Computed values

When Ac3Pd4H12 (Im-3m) is calculated with r2SCAN, the E_form is -0.47 eV per atom. When Hf1 Si1 Zr1 (P4/mbm) is calculated with r2SCAN, the E_form is -0.81 eV per atom. When AuWSbO6 (P42/mnm) is calculated with r²SCAN+U, the E_form is -1.54 eV per atom. When Zr2O3I2 (C2/m) is calculated with r2SCAN, the E_form is -2.69 eV per atom. We ran r2SCAN on C4 Hf3 U1 (Cmmm) and found that its E_form is -0.86 eV per atom. When Cu3 K1 O6 Zr2 (P6_3/mcm) is calculated with r2SCAN, the E_form is -2.23 eV per atom. We ran r²SCAN+U on Ba2 Bi2 O5 (Pnnm) and found that its E_form is -2.15 eV per atom. We ran r²SCAN+rVV10 on Ba2 Mn1 Ni2 (P-3m1) and found that its E_form is -0.03 eV per atom. We ran r2SCAN on C24 Hf20 K1 Se4 Ta6 (P2/m) and found that its E_form is -1.05 eV per atom. We ran r2SCAN on Ca1 Re9 Ru50 (Pm) and found that its E_form is 0.00 eV per atom. We ran HSE06 on Al1 I4 In1 (I-4) and found that its E_form is -0.72 eV per atom. We ran r²SCAN+U+rVV10 on Bi1 Cu1 O2 (C2/c) and found that its E_form is -1.00 eV per atom.